ordered Ga₀.₅Al₀.₅N in No. 123 (+3% uniaxial strain along [100]) was studied in WC, where its calculated E_gap equals 0.95 eV.